SrS<sub>3</sub>O<sub>9</sub> (P2<sub>1</sub>) | r²SCAN | electrons per atom (filled shells, S 3p) 1.6 | band centre from the valence band top (filled shells, S 3p) -5.53 eV | electrons per atom (filled shells, O 2p) 4.8 | band centre from the valence band top (filled shells, O 2p) -2.84 eV
Rb<sub>2</sub>MnGeBr<sub>6</sub> (Fm-3m) | r2SCAN+U+rVV10 | electrons per atom (filled shells, Rb 4p) 6.0 | band centre from the valence band top (filled shells, Rb 4p) -10.37 eV | electrons per atom (filled shells, Mn 3d) 5.2 | band centre from the valence band top (filled shells, Mn 3d) -3.81 eV | electrons per atom (filled shells, Ge 4s) 1.9 | band centre from the valence band top (filled shells, Ge 4s) -6.34 eV
MoCoB3 (Cmcm) | r²SCAN | electrons per atom (filled shells, Mo 4d) 5.1 | band centre from the Fermi level (filled shells, Mo 4d) -4.74 eV | electrons per atom (filled shells, Co 3d) 7.8 | band centre from the Fermi level (filled shells, Co 3d) -2.54 eV | electrons per atom (filled shells, B 2p) 2.5 | band centre from the Fermi level (filled shells, B 2p) -6.47 eV
Fr<sub>2</sub>PoBr<sub>2</sub>Cl<sub>4</sub> (I4/mmm) | r2SCAN+rVV10 | electrons per atom (filled shells, Po 6p) 2.5 | electrons per atom (filled shells, Br 4p) 5.5 | band centre from the valence band top (filled shells, Br 4p) -1.13 eV | electrons per atom (filled shells, Cl 3p) 5.5 | band centre from the valence band top (filled shells, Cl 3p) -1.72 eV
BaLuHO<sub>2</sub> (P3<sub>2</sub>21) | r²SCAN | electrons per atom (filled shells, O 2p) 5.1 | band centre from the valence band top (filled shells, O 2p) -1.83 eV | electrons per atom (filled shells, H 1s) 1.4 | band centre from the valence band top (filled shells, H 1s) -1.79 eV
La5Ru2Pd (I4/mcm) | r²SCAN | electrons per atom (filled shells, La 5d) 2.1 | band centre from the Fermi level (filled shells, La 5d) -1.90 eV | electrons per atom (filled shells, La 4f) 0.2 | band centre from the Fermi level (filled shells, La 4f) -1.61 eV | electrons per atom (filled shells, Ru 4d) 7.4 | band centre from the Fermi level (filled shells, Ru 4d) -1.98 eV
NbNiZn<sub>2</sub> (P4/mmm) | r²SCAN | electrons per atom (filled shells, Nb 4d) 4.7 | band centre from the Fermi level (filled shells, Nb 4d) -1.98 eV | electrons per atom (filled shells, Ni 3d) 9.0 | band centre from the Fermi level (filled shells, Ni 3d) -1.72 eV | electrons per atom (filled shells, Zn 3d) 9.9 | band centre from the Fermi level (filled shells, Zn 3d) -7.27 eV
Y<sub>2</sub>Ni<sub>2</sub>Ge (C2/c) | r²SCAN | electrons per atom (filled shells, Ge 4p) 3.2 | band centre from the Fermi level (filled shells, Ge 4p) -3.18 eV
Rb2OsO2Cl4 (I4/mmm) | r2SCAN+rVV10 | electrons per atom (filled shells, Cl 3p) 5.5 | band centre from the valence band top (filled shells, Cl 3p) -2.40 eV
Sc<sub>3</sub>Pd<sub>3</sub>Ge<sub>2</sub>Si (P-62m) | r²SCAN | electrons per atom (filled shells, Ge 4p) 3.3 | band centre from the Fermi level (filled shells, Ge 4p) -2.86 eV | electrons per atom (filled shells, Si 3p) 3.1 | band centre from the Fermi level (filled shells, Si 3p) -3.60 eV
CoGeTe (Pbca) | r²SCAN | electrons per atom (filled shells, Te 5s) 1.8 | band centre from the valence band top (filled shells, Te 5s) -11.68 eV | electrons per atom (filled shells, Te 5p) 4.1 | band centre from the valence band top (filled shells, Te 5p) -3.58 eV
YRh<sub>4</sub>ZnGa<sub>2</sub> (P4/mmm) | r²SCAN | electrons per atom (filled shells, Y 4d) 2.2 | band centre from the Fermi level (filled shells, Y 4d) -3.20 eV | electrons per atom (filled shells, Rh 4d) 8.5 | band centre from the Fermi level (filled shells, Rh 4d) -2.46 eV | electrons per atom (filled shells, Zn 3d) 10 | band centre from the Fermi level (filled shells, Zn 3d) -7.12 eV
Na<sub>3</sub>CaMgCr<sub>3</sub>Si<sub>8</sub>O<sub>24</sub> (P2) | r2SCAN+U | electrons per atom (filled shells, Cr 3d) 4.0 | band centre from the valence band top (filled shells, Cr 3d) -2.15 eV | electrons per atom (filled shells, Si 3p) 0.9 | band centre from the valence band top (filled shells, Si 3p) -5.38 eV | electrons per atom (filled shells, O 2p) 5.2 | band centre from the valence band top (filled shells, O 2p) -3.59 eV
CuZn<sub>2</sub>GaS<sub>4</sub> (I-42m) | r²SCAN | electrons per atom (filled shells, Ga 4p) 1.7 | electrons per atom (filled shells, S 3p) 5.0 | band centre from the valence band top (filled shells, S 3p) -3.74 eV
CsUNbO<sub>6</sub> (P2<sub>1</sub>/c) | r²SCAN | electrons per atom (filled shells, Cs 5p) 6.0 | band centre from the valence band top (filled shells, Cs 5p) -5.77 eV | electrons per atom (filled shells, U 6d) 1.7 | band centre from the valence band top (filled shells, U 6d) -3.07 eV | electrons per atom (filled shells, U 5f) 2.6 | band centre from the valence band top (filled shells, U 5f) -1.59 eV
PdAu<sub>8</sub>Al<sub>6</sub> (R-3) | r²SCAN | electrons per atom (filled shells, Pd 4d) 9.4 | band centre from the Fermi level (filled shells, Pd 4d) -3.53 eV | electrons per atom (filled shells, Au 5d) 9.6 | band centre from the Fermi level (filled shells, Au 5d) -5.39 eV | electrons per atom (filled shells, Al 3p) 2.4 | band centre from the Fermi level (filled shells, Al 3p) -4.42 eV
CeNi<sub>9</sub>Si<sub>2</sub> (I4<sub>1</sub>/amd) | r²SCAN | electrons per atom (filled shells, Si 3p) 3.1 | band centre from the Fermi level (filled shells, Si 3p) -4.87 eV
LaAgSi (Immm) | r²SCAN | electrons per atom (filled shells, La 5d) 2.1 | band centre from the Fermi level (filled shells, La 5d) -2.28 eV | electrons per atom (filled shells, La 4f) 0.2 | band centre from the Fermi level (filled shells, La 4f) -1.74 eV | electrons per atom (filled shells, Ag 4d) 9.7 | band centre from the Fermi level (filled shells, Ag 4d) -5.35 eV
LiTl2GaI4 (P2/m) | r2SCAN+rVV10 | electrons per atom (filled shells, I 5p) 5.3 | band centre from the valence band top (filled shells, I 5p) -2.59 eV
La<sub>3</sub>Pd<sub>2</sub>Si<sub>3</sub> (Cmcm) | r²SCAN | electrons per atom (filled shells, La 5d) 2.0 | band centre from the Fermi level (filled shells, La 5d) -2.29 eV | electrons per atom (filled shells, La 4f) 0.2 | band centre from the Fermi level (filled shells, La 4f) -1.63 eV | electrons per atom (filled shells, Pd 4d) 9.2 | band centre from the Fermi level (filled shells, Pd 4d) -3.46 eV
CaCuScTe<sub>3</sub> (Cmcm) | r2SCAN+rVV10 | electrons per atom (filled shells, Te 5p) 4.9 | band centre from the valence band top (filled shells, Te 5p) -3.07 eV
C<sub>3</sub>H<sub>4</sub>FeO<sub>5</sub> (Pc) | r2SCAN+U+rVV10 | electrons per atom (filled shells, O 2p) 4.6 | band centre from the valence band top (filled shells, O 2p) -5.09 eV
BaYPd<sub>2</sub>In<sub>4</sub> (Amm2) | r²SCAN | electrons per atom (filled shells, In 5s) 1.2 | band centre from the Fermi level (filled shells, In 5s) -5.79 eV | electrons per atom (filled shells, In 5p) 2.3 | band centre from the Fermi level (filled shells, In 5p) -2.71 eV
Sr<sub>2</sub>PtCu<sub>3</sub>As<sub>4</sub> (P-4m2) | r²SCAN | electrons per atom (filled shells, Pt 5d) 9.1 | band centre from the Fermi level (filled shells, Pt 5d) -3.43 eV | electrons per atom (filled shells, Cu 3d) 9.7 | band centre from the Fermi level (filled shells, Cu 3d) -3.33 eV | electrons per atom (filled shells, As 4s) 1.8 | band centre from the Fermi level (filled shells, As 4s) -11.38 eV